Relaxed structures from a DFT study of these cases, among others:
- the reaction HF(g) → HF(surface, split or whole) on initially bare hexagonal La2O3(0001), after adsorbing 0.8 HF per nm²
- the reaction HF(g) → HF(surface, split or whole) on initially bare hexagonal La2O3(0001), after adsorbing 1.7 HF per nm²
- the removal of one surface atom as H2O(g) on initially bare hexagonal La2O3(0001), after adsorbing 1.7 HF per nm²
- the reaction HF(g) → HF(surface, split or whole) on initially bare hexagonal La2O3(0001), after adsorbing 3.3 HF per nm²
- the removal of one surface atom as LaF3(g) on initially bare hexagonal La2O3(0001), after adsorbing 3.3 HF per nm²
- the removal of one surface atom as H2O(g) on initially bare hexagonal La2O3(0001), after adsorbing 3.3 HF per nm²
- the reaction HF(g) → HF(surface, split or whole) on initially bare hexagonal La2O3(0001), after adsorbing 5.8 HF per nm²
- the removal of one surface atom as LaF3(g) on initially bare hexagonal La2O3(0001), after adsorbing 5.8 HF per nm²

They can include metastable forms and reference structures, such as a clean host or a free molecule. Learned potentials proposed many of the starting structures, and made any amorphous part.

The surface at one coverage (FHLa36O54), relaxed in r2SCAN+rVV10 with the first 45 atoms held:
92
Lattice="11.7859 0 0 -5.893 10.2069 0 0 0 30" pbc="T T F"
O 1.963 1.134 2
O 5.891 1.134 2
O 9.82 1.134 2
O -0.001 4.536 2
O 3.927 4.536 2
O 7.856 4.536 2
O -1.966 7.938 2
O 1.963 7.938 2
O 5.891 7.938 2
La -0.001 2.267 2.603
La 3.928 2.267 2.603
La 7.856 2.267 2.603
La -1.965 5.67 2.603
La 1.963 5.67 2.603
La 5.892 5.67 2.603
La -3.93 9.072 2.603
La -0.001 9.072 2.603
La 3.928 9.072 2.603
O 3.926 0 4.106
O 7.855 0 4.106
O 11.784 0 4.106
O 1.962 3.402 4.106
O 5.891 3.402 4.106
O 9.819 3.402 4.106
O -0.002 6.805 4.106
O 3.926 6.805 4.106
O 7.855 6.805 4.106
La 1.96 1.131 5.585
La 5.888 1.131 5.585
La 9.817 1.131 5.585
La -0.005 4.533 5.585
La 3.924 4.533 5.585
La 7.853 4.533 5.585
La -1.969 7.936 5.585
La 1.96 7.936 5.585
La 5.888 7.936 5.585
O -0.004 2.265 6.241
O 3.924 2.265 6.241
O 7.853 2.265 6.241
O -1.968 5.668 6.241
O 1.96 5.668 6.241
O 5.889 5.668 6.241
O -3.933 9.07 6.241
O -0.004 9.07 6.241
O 3.924 9.07 6.241
O 1.96 1.139 8.045
O 0.028 4.53 7.96
O 3.892 4.53 7.96
O -1.963 7.937 8.044
O 1.96 7.931 7.987
O 5.883 7.937 8.045
O 5.912 1.139 8.094
O 9.794 1.139 8.094
O 7.853 4.517 8.118
La -0.009 2.279 8.697
La 3.929 2.279 8.697
La -1.911 5.654 8.661
La 1.96 5.675 8.679
La 5.831 5.654 8.661
La -3.933 9.085 8.691
La 0.007 9.057 8.693
La 3.913 9.057 8.693
La 7.853 2.267 8.771
O -1.649 3.613 10.127
O 5.568 3.614 10.127
O 0.08 6.73 10.214
O 3.84 6.73 10.214
O 7.853 6.796 10.229
O 1.96 9.9 10.209
O -5.871 10.169 10.206
O -1.996 10.168 10.205
O 1.96 3.467 10.275
O 7.853 2.384 11.276
La 7.853 4.689 11.554
La 1.96 1.115 11.719
La -0.092 4.461 11.675
La 4.011 4.46 11.675
La -1.997 7.935 11.686
La 5.916 7.935 11.686
La 1.96 8.038 11.701
La 5.944 1.048 11.809
La 9.762 1.049 11.81
O -1.988 5.659 12.339
O 5.908 5.659 12.339
O -0.069 8.979 12.317
O 3.989 8.979 12.318
O -3.933 9.074 12.348
O -0.039 2.223 12.352
O 3.959 2.223 12.352
F 1.96 5.666 12.553
O 7.852 0.734 13.344
H 7.852 0.117 14.08

The surface at one coverage (F2H2La36O54), relaxed in r2SCAN+rVV10 with the first 45 atoms held:
94
Lattice="11.7859 0 0 -5.893 10.2069 0 0 0 30" pbc="T T F"
O 1.963 1.134 2
O 5.891 1.134 2
O 9.82 1.134 2
O -0.001 4.536 2
O 3.927 4.536 2
O 7.856 4.536 2
O -1.966 7.938 2
O 1.963 7.938 2
O 5.891 7.938 2
La -0.001 2.267 2.603
La 3.928 2.267 2.603
La 7.856 2.267 2.603
La -1.965 5.67 2.603
La 1.963 5.67 2.603
La 5.892 5.67 2.603
La -3.93 9.072 2.603
La -0.001 9.072 2.603
La 3.928 9.072 2.603
O 3.926 0 4.106
O 7.855 0 4.106
O 11.784 0 4.106
O 1.962 3.402 4.106
O 5.891 3.402 4.106
O 9.819 3.402 4.106
O -0.002 6.805 4.106
O 3.926 6.805 4.106
O 7.855 6.805 4.106
La 1.96 1.131 5.585
La 5.888 1.131 5.585
La 9.817 1.131 5.585
La -0.005 4.533 5.585
La 3.924 4.533 5.585
La 7.853 4.533 5.585
La -1.969 7.936 5.585
La 1.96 7.936 5.585
La 5.888 7.936 5.585
O -0.004 2.265 6.241
O 3.924 2.265 6.241
O 7.853 2.265 6.241
O -1.968 5.668 6.241
O 1.96 5.668 6.241
O 5.889 5.668 6.241
O -3.933 9.07 6.241
O -0.004 9.07 6.241
O 3.924 9.07 6.241
O 1.965 1.103 7.958
O 5.902 1.122 7.997
O 7.839 4.531 8.031
O 5.906 7.933 7.988
O -1.97 7.95 8.007
O 9.81 1.129 8.066
O 3.92 4.546 8.066
O 0.012 4.565 8.117
O 1.941 7.922 8.11
La 0.041 2.232 8.69
La 3.91 2.251 8.713
La 7.834 2.274 8.667
La -2.023 5.664 8.675
La 2.004 5.654 8.733
La 5.877 5.689 8.721
La 3.969 9.05 8.693
La -3.946 9.082 8.695
La -0.025 9.118 8.653
F -0.356 7.013 10.081
O -5.828 10.203 10.111
O 7.793 0.016 10.212
O 3.944 0.082 10.24
O 2.015 3.008 10.188
O 5.873 3.269 10.194
O -1.971 3.45 10.21
O -3.902 6.822 10.184
O 4.165 6.916 10.161
O 1.757 5.741 11.159
La 5.983 1.075 11.635
La 9.762 1.142 11.573
La 7.875 4.517 11.7
La 5.859 7.907 11.745
La 1.891 1.194 11.786
La -0.028 4.382 11.804
La -2.048 7.983 11.779
La 2.067 7.989 11.779
La 3.812 4.695 11.863
O -0.136 2.143 12.292
O 7.851 2.262 12.321
O 5.951 5.614 12.283
O -1.923 5.691 12.317
O 0.006 9.012 12.287
O 3.977 9.181 12.255
O -3.962 9.097 12.362
O 4.111 2.177 12.74
F 1.959 3.7 13.104
O 3.268 6.529 13.319
H 3.843 2.369 13.645
H 3.789 6.823 14.07

The surface at one coverage (F4H4La36O54), relaxed in r2SCAN+rVV10 with the first 45 atoms held:
98
Lattice="11.7859 0 0 -5.893 10.2069 0 0 0 30" pbc="T T F"
O 1.963 1.134 2
O 5.891 1.134 2
O 9.82 1.134 2
O -0.001 4.536 2
O 3.927 4.536 2
O 7.856 4.536 2
O -1.966 7.938 2
O 1.963 7.938 2
O 5.891 7.938 2
La -0.001 2.267 2.603
La 3.928 2.267 2.603
La 7.856 2.267 2.603
La -1.965 5.67 2.603
La 1.963 5.67 2.603
La 5.892 5.67 2.603
La -3.93 9.072 2.603
La -0.001 9.072 2.603
La 3.928 9.072 2.603
O 3.926 0 4.106
O 7.855 0 4.106
O 11.784 0 4.106
O 1.962 3.402 4.106
O 5.891 3.402 4.106
O 9.819 3.402 4.106
O -0.002 6.805 4.106
O 3.926 6.805 4.106
O 7.855 6.805 4.106
La 1.96 1.131 5.585
La 5.888 1.131 5.585
La 9.817 1.131 5.585
La -0.005 4.533 5.585
La 3.924 4.533 5.585
La 7.853 4.533 5.585
La -1.969 7.936 5.585
La 1.96 7.936 5.585
La 5.888 7.936 5.585
O -0.004 2.265 6.241
O 3.924 2.265 6.241
O 7.853 2.265 6.241
O -1.968 5.668 6.241
O 1.96 5.668 6.241
O 5.889 5.668 6.241
O -3.933 9.07 6.241
O -0.004 9.07 6.241
O 3.924 9.07 6.241
O -0.009 4.528 7.94
O -1.937 7.93 7.993
O 1.931 7.938 7.979
O 5.895 1.205 8.087
O 4.027 4.489 8.089
O 7.771 4.493 8.061
O 1.897 1.13 8.198
O 9.865 1.12 8.188
O 5.872 7.983 8.306
La 3.882 2.213 8.732
La 7.897 2.241 8.726
La -0.013 2.405 8.744
La 1.972 5.645 8.657
La -1.979 5.652 8.683
La 5.914 5.699 8.721
La 3.783 9.033 8.747
La -0.011 9.087 8.728
La -3.788 9.023 8.792
O 0.054 6.454 10.017
O -1.898 10.167 10.018
O 1.876 10.122 10.098
O -1.941 3.646 10.153
O 1.905 3.737 10.242
O -3.677 6.741 10.183
O 3.517 6.715 10.298
H -0.017 7.136 10.729
O -0.015 1.863 11.201
O 4.28 2.489 11.231
O 7.457 2.484 11.194
O 5.852 5.255 11.159
O 4.285 9.296 11.234
O -4.29 9.288 11.33
La 9.556 1.299 11.614
La 5.874 7.657 11.625
O -0.03 8.592 11.557
La 5.866 0.816 11.661
La 2.182 1.299 11.678
La 3.66 4.677 11.742
La -0.094 4.313 11.795
La 8.092 4.696 11.774
La 2.248 8.139 11.845
La -2.273 8.023 11.932
O -1.727 5.843 12.253
F 1.574 5.923 12.527
F 3.876 0.076 13.075
F 9.796 3.165 13.098
F 7.559 6.862 13.149
O 7.92 0.09 13.17
O 1.939 3.218 13.199
O 4.126 6.903 13.21
H 7.931 0.187 14.125
H 1.892 3.346 14.15
H 4.159 6.858 14.169

The surface at one coverage (F4H4La36O54), relaxed in r2SCAN+rVV10 with the first 45 atoms held:
98
Lattice="11.7859 0 0 -5.893 10.2069 0 0 0 30" pbc="T T F"
O 1.963 1.134 2
O 5.891 1.134 2
O 9.82 1.134 2
O -0.001 4.536 2
O 3.927 4.536 2
O 7.856 4.536 2
O -1.966 7.938 2
O 1.963 7.938 2
O 5.891 7.938 2
La -0.001 2.267 2.603
La 3.928 2.267 2.603
La 7.856 2.267 2.603
La -1.965 5.67 2.603
La 1.963 5.67 2.603
La 5.892 5.67 2.603
La -3.93 9.072 2.603
La -0.001 9.072 2.603
La 3.928 9.072 2.603
O 3.926 0 4.106
O 7.855 0 4.106
O 11.784 0 4.106
O 1.962 3.402 4.106
O 5.891 3.402 4.106
O 9.819 3.402 4.106
O -0.002 6.805 4.106
O 3.926 6.805 4.106
O 7.855 6.805 4.106
La 1.96 1.131 5.585
La 5.888 1.131 5.585
La 9.817 1.131 5.585
La -0.005 4.533 5.585
La 3.924 4.533 5.585
La 7.853 4.533 5.585
La -1.969 7.936 5.585
La 1.96 7.936 5.585
La 5.888 7.936 5.585
O -0.004 2.265 6.241
O 3.924 2.265 6.241
O 7.853 2.265 6.241
O -1.968 5.668 6.241
O 1.96 5.668 6.241
O 5.889 5.668 6.241
O -3.933 9.07 6.241
O -0.004 9.07 6.241
O 3.924 9.07 6.241
O 9.831 1.171 7.937
O 7.895 4.524 7.936
O 5.791 1.075 8.009
O 5.788 7.879 8.024
O 3.833 4.555 8.142
O 1.932 7.845 8.145
O -1.88 7.983 8.147
O 2.046 1.186 8.151
O 0.051 4.565 8.169
La 7.797 2.233 8.637
La -0.025 2.177 8.743
La 6.002 5.599 8.687
La -2.057 5.695 8.743
La 1.937 5.653 8.716
La 0.081 9.124 8.748
La 3.921 9.201 8.689
La 4.016 2.315 8.751
La -4.059 8.996 8.778
O 7.811 6.734 9.746
O 7.878 0.117 9.85
O 6.011 3.365 9.847
O 5.808 10.202 9.752
F 9.659 3.309 9.856
F 5.563 5.927 11.222
F 3.986 8.658 11.222
O 3.745 2.116 11.278
O 0.283 2.506 11.255
O 1.993 5.67 11.287
O -1.62 5.801 11.251
O -0.251 8.987 11.277
O -3.696 9.202 11.299
La 0.034 0.146 11.952
La -3.79 6.761 11.954
La 5.775 3.509 12.081
La 1.998 10.051 12.083
La -1.798 3.502 12.203
La -1.985 10.196 12.322
La 2.077 3.44 12.355
La 0.088 6.882 12.354
O 9.729 1.197 12.56
O 7.867 4.425 12.569
La 3.784 6.718 12.693
O 6.074 1.239 13.217
O 3.985 4.514 13.228
O 1.977 7.996 13.22
O 5.954 7.975 13.283
F 1.906 1.136 13.4
O -1.978 7.898 13.538
O 0.06 4.572 13.609
H 6.298 1.367 14.144
H 6.19 8.132 14.203
H -2.132 7.786 14.48
H 0.051 4.546 14.57

The surface at one coverage (F7H7La36O54), relaxed in r2SCAN+rVV10 with the first 45 atoms held:
104
Lattice="11.7859 0 0 -5.893 10.2069 0 0 0 30" pbc="T T F"
O 1.963 1.134 2
O 5.891 1.134 2
O 9.82 1.134 2
O -0.001 4.536 2
O 3.927 4.536 2
O 7.856 4.536 2
O -1.966 7.938 2
O 1.963 7.938 2
O 5.891 7.938 2
La -0.001 2.267 2.603
La 3.928 2.267 2.603
La 7.856 2.267 2.603
La -1.965 5.67 2.603
La 1.963 5.67 2.603
La 5.892 5.67 2.603
La -3.93 9.072 2.603
La -0.001 9.072 2.603
La 3.928 9.072 2.603
O 3.926 0 4.106
O 7.855 0 4.106
O 11.784 0 4.106
O 1.962 3.402 4.106
O 5.891 3.402 4.106
O 9.819 3.402 4.106
O -0.002 6.805 4.106
O 3.926 6.805 4.106
O 7.855 6.805 4.106
La 1.96 1.131 5.585
La 5.888 1.131 5.585
La 9.817 1.131 5.585
La -0.005 4.533 5.585
La 3.924 4.533 5.585
La 7.853 4.533 5.585
La -1.969 7.936 5.585
La 1.96 7.936 5.585
La 5.888 7.936 5.585
O -0.004 2.265 6.241
O 3.924 2.265 6.241
O 7.853 2.265 6.241
O -1.968 5.668 6.241
O 1.96 5.668 6.241
O 5.889 5.668 6.241
O -3.933 9.07 6.241
O -0.004 9.07 6.241
O 3.924 9.07 6.241
O 1.955 1.133 8.036
O 9.849 1.156 7.99
O 1.907 7.866 8.042
O 5.893 7.922 8.017
O 5.864 1.194 8.051
O 3.965 4.517 8.088
O 7.803 4.518 8.073
O 0.003 4.597 8.088
O -1.915 7.9 8.081
La 3.883 2.236 8.704
La 7.894 2.176 8.736
La -0.004 2.274 8.729
La -2.018 5.646 8.678
La 2.006 5.643 8.716
La 5.891 5.723 8.696
La -3.93 9.061 8.705
La 3.863 9.102 8.675
La 0.055 9.153 8.74
F 9.801 3.404 9.715
F 7.854 6.8 9.713
F -1.986 10.199 9.724
O 2.005 10.199 9.732
F 1.972 3.384 9.774
F 3.937 6.851 9.785
F 5.855 10.187 9.773
O 4.158 2.314 11.25
O 5.943 5.548 11.322
O -1.856 5.748 11.336
O 1.774 5.81 11.281
O -0.046 8.896 11.328
O -0.083 2.298 11.362
O 7.725 2.411 11.358
O -3.933 9.016 11.356
F 3.982 9.055 11.391
La 7.753 0.056 11.967
La 3.859 0.043 12.143
La 9.806 3.42 12.113
La -3.925 6.803 12.107
La 0.17 0.121 12.226
La 2.028 3.366 12.207
La 3.893 6.605 12.198
La 5.808 3.456 12.432
La -0.011 6.816 12.361
O 2.027 1.171 13.058
O 3.843 4.575 13.164
O 9.769 1.119 13.332
O 5.865 7.898 13.383
O 2.04 8.005 13.418
O 5.881 1.046 13.458
O -0.025 4.487 13.505
O 7.933 4.617 13.531
O -2.042 7.965 13.522
H 9.64 1.07 14.283
H 5.864 7.841 14.343
H 5.911 0.846 14.397
H 2.193 8.144 14.357
H 0.035 4.342 14.453
H 8.076 4.718 14.476
H -2.195 8.06 14.466

The surface at one coverage (F9H9La36O54), relaxed in r2SCAN+rVV10 with the first 45 atoms held:
108
Lattice="11.7859 0 0 -5.893 10.2069 0 0 0 30" pbc="T T F"
O 1.963 1.134 2
O 5.891 1.134 2
O 9.82 1.134 2
O -0.001 4.536 2
O 3.927 4.536 2
O 7.856 4.536 2
O -1.966 7.938 2
O 1.963 7.938 2
O 5.891 7.938 2
La -0.001 2.267 2.603
La 3.928 2.267 2.603
La 7.856 2.267 2.603
La -1.965 5.67 2.603
La 1.963 5.67 2.603
La 5.892 5.67 2.603
La -3.93 9.072 2.603
La -0.001 9.072 2.603
La 3.928 9.072 2.603
O 3.926 0 4.106
O 7.855 0 4.106
O 11.784 0 4.106
O 1.962 3.402 4.106
O 5.891 3.402 4.106
O 9.819 3.402 4.106
O -0.002 6.805 4.106
O 3.926 6.805 4.106
O 7.855 6.805 4.106
La 1.96 1.131 5.585
La 5.888 1.131 5.585
La 9.817 1.131 5.585
La -0.005 4.533 5.585
La 3.924 4.533 5.585
La 7.853 4.533 5.585
La -1.969 7.936 5.585
La 1.96 7.936 5.585
La 5.888 7.936 5.585
O -0.004 2.265 6.241
O 3.924 2.265 6.241
O 7.853 2.265 6.241
O -1.968 5.668 6.241
O 1.96 5.668 6.241
O 5.889 5.668 6.241
O -3.933 9.07 6.241
O -0.004 9.07 6.241
O 3.924 9.07 6.241
O 1.96 1.131 8.03
O 5.889 1.131 8.03
O 9.817 1.131 8.03
O -0.004 4.534 8.03
O 3.924 4.534 8.03
O 7.853 4.534 8.03
O -1.968 7.936 8.03
O 1.96 7.936 8.03
O 5.889 7.936 8.03
La -0.004 2.266 8.696
La 3.924 2.265 8.696
La 7.853 2.265 8.696
La -1.969 5.668 8.696
La 1.96 5.668 8.696
La 5.889 5.668 8.696
La -3.933 9.07 8.696
La -0.004 9.07 8.696
La 3.924 9.07 8.696
F 1.96 3.4 9.766
F 5.889 3.4 9.766
F 9.818 3.4 9.766
F -0.004 6.802 9.766
F 3.924 6.802 9.766
F 7.853 6.802 9.765
F -1.969 10.204 9.765
F 1.96 10.204 9.766
F 5.889 10.204 9.766
O -0.004 2.266 11.473
O 3.924 2.266 11.473
O 7.853 2.266 11.472
O -1.969 5.668 11.473
O 1.96 5.668 11.473
O 5.889 5.668 11.473
O -3.933 9.07 11.472
O -0.004 9.07 11.473
O 3.924 9.07 11.472
La 1.96 3.4 12.191
La 5.888 3.4 12.191
La 9.817 3.4 12.191
La -0.004 6.802 12.191
La 3.924 6.802 12.191
La 7.853 6.802 12.191
La -1.969 10.204 12.191
La 1.96 10.204 12.191
La 5.889 10.204 12.191
O 1.961 1.131 13.535
O 5.889 1.132 13.535
O 9.818 1.132 13.535
O -0.003 4.533 13.535
O 3.925 4.534 13.535
O 7.853 4.534 13.535
O -1.968 7.936 13.535
O 1.961 7.936 13.535
O 5.889 7.937 13.535
H 1.955 1.134 14.496
H 5.886 1.133 14.496
H 9.816 1.127 14.496
H -0.009 4.535 14.496
H 3.921 4.534 14.496
H 7.852 4.531 14.496
H -1.973 7.94 14.496
H 1.956 7.936 14.496
H 5.887 7.934 14.496

The surface at one coverage (F14H14La36O54), relaxed in r2SCAN+rVV10 with the first 45 atoms held:
118
Lattice="11.7859 0 0 -5.893 10.2069 0 0 0 30" pbc="T T F"
O 1.963 1.134 2
O 5.891 1.134 2
O 9.82 1.134 2
O -0.001 4.536 2
O 3.927 4.536 2
O 7.856 4.536 2
O -1.966 7.938 2
O 1.963 7.938 2
O 5.891 7.938 2
La -0.001 2.267 2.603
La 3.928 2.267 2.603
La 7.856 2.267 2.603
La -1.965 5.67 2.603
La 1.963 5.67 2.603
La 5.892 5.67 2.603
La -3.93 9.072 2.603
La -0.001 9.072 2.603
La 3.928 9.072 2.603
O 3.926 0 4.106
O 7.855 0 4.106
O 11.784 0 4.106
O 1.962 3.402 4.106
O 5.891 3.402 4.106
O 9.819 3.402 4.106
O -0.002 6.805 4.106
O 3.926 6.805 4.106
O 7.855 6.805 4.106
La 1.96 1.131 5.585
La 5.888 1.131 5.585
La 9.817 1.131 5.585
La -0.005 4.533 5.585
La 3.924 4.533 5.585
La 7.853 4.533 5.585
La -1.969 7.936 5.585
La 1.96 7.936 5.585
La 5.888 7.936 5.585
O -0.004 2.265 6.241
O 3.924 2.265 6.241
O 7.853 2.265 6.241
O -1.968 5.668 6.241
O 1.96 5.668 6.241
O 5.889 5.668 6.241
O -3.933 9.07 6.241
O -0.004 9.07 6.241
O 3.924 9.07 6.241
O 1.948 1.135 8.043
O 5.891 1.122 8.007
O 9.813 1.13 8.024
O 3.936 4.53 8.025
O 7.856 4.536 8.006
O -1.95 7.928 8.046
O 5.864 7.937 8.042
O -0.01 4.526 8.052
O 1.968 7.958 8.055
La 7.837 2.273 8.597
La -0.003 2.271 8.733
La 3.927 2.263 8.682
La -1.96 5.667 8.721
La 1.975 5.666 8.704
La 5.889 5.659 8.684
La -3.942 9.06 8.701
La 0.01 9.073 8.729
La 3.91 9.078 8.737
F 7.853 6.787 9.744
F -1.969 10.168 9.733
F 9.706 3.332 9.846
F 1.969 3.434 9.766
F 0.04 6.794 9.771
F 3.922 6.798 9.801
F 5.865 10.202 9.796
F 7.858 0.166 9.92
F 5.942 3.359 9.872
O 3.816 2.123 11.266
H 6.926 2.841 11.271
O -1.932 5.689 11.404
O 5.942 5.74 11.354
O -3.944 9.014 11.41
O 0.03 2.307 11.455
H 5.66 4.833 11.527
O 0.034 9.061 11.473
O 3.848 9.057 11.548
H 4.507 2.731 11.555
O 2.008 5.663 11.575
O 7.535 2.521 11.961
La 11.766 0.002 12.228
La -3.859 6.809 12.195
La 0.027 6.799 12.214
La -2.006 10.085 12.165
La 1.936 3.405 12.276
La -1.885 3.468 12.266
La 3.891 6.853 12.298
La 1.907 10.191 12.391
F 4.487 4.108 12.87
O 1.989 1.045 13.425
O 9.933 1.182 13.357
F 5.587 0.958 13.456
O -0.11 4.598 13.472
O -1.973 7.898 13.493
O 5.961 7.93 13.452
O 1.878 8 13.535
O 8.195 4.71 13.763
H 9.435 1.308 14.184
La 6.291 3.175 14.174
H 0.358 4.46 14.306
H 2.067 1.234 14.367
H 2.131 7.798 14.443
H 5.883 7.787 14.401
H -1.919 7.956 14.452
H 8.396 5.093 14.625
F 2.231 3.889 14.65
F 7.803 1.554 14.76
H 3.112 5.349 14.846
O 3.718 6.123 14.837
H 4.563 5.753 15.193
H 3.393 3.105 15.294
F 5.955 4.932 15.579
O 4.19 2.627 15.668
H 4.328 3.045 16.525
